Computed values

Boltzmann equation in r2SCAN+rVV10 predicts that MgBeTe2 (I-42d) has a fraction of the phonon thermal conductivity carried by interband tunneling at 300 K (r2SCAN BTE) of 0.73 %, a lattice thermal conductivity anisotropy ratio κ_max/κ_min at 300 K (BTE, r2SCAN) of 1.13, a r2SCAN BTE phonon thermal conductivity κ_ph in the direction of poorest heat conduction at 300 K of 14.18 W/m·K, a mean phonon Γ/ω at 300 K (r2SCAN BTE) of 0.49 %, a lattice thermal conductivity (κ_xx + κ_yy + κ_zz)/3 at 300 K (r2SCAN, BTE) of 15.38 W/m·K and an average κ_lat (r2SCAN+vdW, 300 K, grain size 20 nm) of 3.1 W/m·K.